Calculated properties

Calculations on the aqueous cleavage of the Ga-O bond of Ga(OH)2(H2O)-OSn(OH)3 (a cluster model of an oxide of In, Ga, Zn or Sn, such as IGZO or ITO) by H2O2 (keeping its O-O bond) (3 further explicit waters, etchant at 1 mol/L, a path on which the metal first binds the new group) with ωB97M-V/SMD//B3LYP-D4 (remark: this method missed its lab check; the metal has fewer neighbors than in many solids, so may react far more easily than its film; the metal may hold too few waters; ωB97M-V's barriers on metals are below measured ones; forms with a further bridge, which can be much lower, were left out) yield an implicit-solvent correction to the activation free energy at 25 °C of -25.4 kJ mol⁻¹, a zero-point component ΔE_ZPE of the Gibbs activation energy at 25 °C of -4.2 kJ mol⁻¹, a thermal enthalpy component of the free energy barrier at 25 °C of -0.4 kJ mol⁻¹ and a −TΔS contribution to ΔG‡ at 25 °C of -0.1 kJ mol⁻¹.